Simulation summary

According to r2SCAN, an O atom (bonded to 2 In and 2 Zn; 2.47 Å from the defect) at interstitial H (charge -1; as H on metal; nearest metals Zn at 1.6 Å, In at 1.9 Å, Zn at 2.1 Å, Zn at 2.6 Å and Zn at 3.2 Å) in amorphous In-Zn-O with In:Zn = 1:2 (remark: such values missed their lab check; a learned potential made the glass; usually not the lowest form at this charge; the sign means little, as η is near 1) has a quadrupole coupling C_Q of ¹⁷O of -1.45 MHz and a field-gradient asymmetry η of 0.90.
At the r2SCAN on HSE06 geometries level, the Mg-C pair (Mg_Hf–C_O) in HfZrO4 (space group Pc) (polar orthorhombic phase, Hf and Zr in alternate (001) planes, charge +1, spin 1/2, on the O site with 2 Hf and 1 Zr at a mean 2.11 Å, about C1 symmetry, nucleus: Mg with 6 O at 1.95 to 2.31 Å and 1 C at 2.23 Å, part of the defect, 2.23 Å from the atom with the most spin) (remark: this charge is never the stable one; the isotropic part lacks core polarization) shows an isotropic ²⁵Mg hyperfine coupling a of 1.21 MHz and an axial ²⁵Mg hyperfine coupling b (A∥ = a + 2b) of -0.63 MHz.
According to rev-vdW-DF2, the reaction AlCpCl2* → AlCl2* + (Cp)* on Al-terminated NiAl(100) has a Al-C distance in the transition state (breaking bond) of 2.73 Å, a magnitude of the transition state's imaginary frequency (rigid slab) of 79 cm-1, a net Bader charge on the adsorbate in the transition state of -2.76 e and a zero-point correction to the forward barrier of 0.01 eV.
At the PBEsol on HSE06 geometries level, an Ag interstitial in GaN (charge +2, spin 1/2, about Cs symmetry, nucleus: Ga with 4 N at 1.94 to 1.96 Å, 2.68 Å from the atom with the most spin) (remark: the isotropic part lacks core polarization) shows an isotropic ⁶⁹Ga hyperfine coupling a of -14.0 MHz and an axial ⁶⁹Ga hyperfine coupling b (A∥ = a + 2b) of 0.46 MHz.